We ran HSE06+D3 on SnSe2 (space group I-42d) and found that its net spin moment is 0.00 Bohr magnetons per atom.
We ran HSE06 hybrid DFT on Ti2ON2 (space group P1) and found that its net spin moment is 0.00 Bohr magnetons per atom.
We ran r2SCAN meta-GGA on CoZn4 (space group P213) and found that its net spin moment is 0.00 Bohr magnetons per atom.
When HfZrNiP (space group P21/m) is calculated with r2SCAN meta-GGA, the net spin moment is 0.00 Bohr magnetons per atom.
We ran r2SCAN+rVV10 on Sc7Ni2Te2 (space group Imm2) (remark: the magnetic order is undecided) and found that its net spin moment is 0.06 Bohr magnetons per atom.
We ran HSE06 hybrid DFT on Y3GaS2 (space group C2/m) and found that its net spin moment is 0.00 Bohr magnetons per atom.
When AgCuZrTe3 (space group C2/m) is calculated with r2SCAN+rVV10, the net spin moment is 0.00 Bohr magnetons per atom.
When Zr2Ni2Pd (space group P4/mbm) is calculated with r2SCAN meta-GGA, the net spin moment is 0.00 Bohr magnetons per atom.
We ran HSE06 hybrid DFT on In2S3 (space group Imm2) and found that its net spin moment is 0.00 Bohr magnetons per atom.
When GeSb4S4 (space group P-3m1) is calculated with r2SCAN+D4, the net spin moment is 0.00 Bohr magnetons per atom.
We ran r2SCAN meta-GGA on full-Heusler Co2FeIn and found that its net spin moment is 1.38 Bohr magnetons per atom.
When SrNi2Al9 (space group P6/mmm) is calculated with r2SCAN meta-GGA, the net spin moment is 0.00 Bohr magnetons per atom.
We ran r2SCAN meta-GGA on MgAl6O10 (space group Cm) and found that its net spin moment is 0.00 Bohr magnetons per atom.
When MoIn4 (space group Im-3m) is calculated with r2SCAN+rVV10, the net spin moment is 0.00 Bohr magnetons per atom.
We ran HSE06 hybrid DFT on MgHgTe2 (space group R3m) and found that its net spin moment is 0.00 Bohr magnetons per atom.
We ran r2SCAN meta-GGA on Ca2Pt3Al9 (space group Cmcm) and found that its net spin moment is 0.00 Bohr magnetons per atom.
We ran r2SCAN meta-GGA on ZrMn4Al8 (space group I4/mmm) and found that its net spin moment is 0.74 Bohr magnetons per atom.
When HgZnTeS (space group R3m) is calculated with r2SCAN+rVV10, the net spin moment is 0.00 Bohr magnetons per atom.
We ran r2SCAN meta-GGA on RbInW2O8 (space group P-3m1) and found that its net spin moment is 0.00 Bohr magnetons per atom.
We ran r2SCAN meta-GGA on CaO2 (space group Pa-3) and found that its net spin moment is 0.00 Bohr magnetons per atom.
When Mn4Fe3Al (space group Immm) is calculated with r2SCAN meta-GGA, the net spin moment is 0.00 Bohr magnetons per atom.
When TaNbO5 (space group Pnma) is calculated with r2SCAN meta-GGA, the net spin moment is 0.00 Bohr magnetons per atom.
When Sr3CaO4 (space group Cmmm) is calculated with r2SCAN+rVV10, the net spin moment is 0.00 Bohr magnetons per atom.
We ran r2SCAN meta-GGA on Sc2Ni2Zn (space group P4/mbm) and found that its net spin moment is 0.00 Bohr magnetons per atom.
We ran r2SCAN meta-GGA on FeSi-type RuSi and found that its net spin moment is 0.00 Bohr magnetons per atom.
When Y3P2Te (space group P-3m1) is calculated with r2SCAN meta-GGA, the net spin moment is 0.00 Bohr magnetons per atom.
We ran r2SCAN+D4 on Cd3I2 (space group Fddd) and found that its net spin moment is 0.00 Bohr magnetons per atom.
We ran r2SCAN+rVV10 on PbBi2Se4 (space group R-3m) and found that its net spin moment is 0.00 Bohr magnetons per atom.
When Mn3Ru (space group P4/mmm) is calculated with r2SCAN meta-GGA, the net spin moment is 1.03 Bohr magnetons per atom.
We ran r2SCAN meta-GGA on Ag2GeSeS2 (space group Cmc21) and found that its net spin moment is 0.00 Bohr magnetons per atom.
We ran r2SCAN meta-GGA on CdIn4Sb4S (space group R3m) and found that its net spin moment is 0.00 Bohr magnetons per atom.
When Ta2CrB6 (space group P6/mmm) is calculated with r2SCAN meta-GGA, the net spin moment is 0.27 Bohr magnetons per atom.